{"formula": "α-cristobalite SiO2(101) with a single-silanol density of 4.9 nm⁻²", "case": "band of the symmetric C-H stretch of CH3 bonded to C (mixed with the symmetric C-H stretch of CH2 bonded to C and N; 2 modes per cell) at the reacting site after the step O-H* + SiMe3(NEt2) → O-SiMe2(NEt2)* + CH4, 1.6 nm² cell", "xc": "r2SCAN+rVV10", "remark": "not checked against measurements; the product may have lower forms", "infrared intensity I⊥ (per cell, field perpendicular to the surface plane) [km/mol]": 9.0}
{"formula": "clean, 2×1-reconstructed (001) face of silicon", "case": "band of the Ge-H stretch of GeH bonded to Ge and two Si (one mode per cell) at the reacting site after the step Ge2H6(g) → Ge2H5* + H* (at the two atoms of one dimer (bare Ge and bare Ge)), 2.4 nm² cell", "xc": "GGA-PBEsol", "remark": "not checked against measurements; the product may have lower forms", "infrared intensity I⊥ (per cell, field perpendicular to the surface plane) [km/mol]": 13}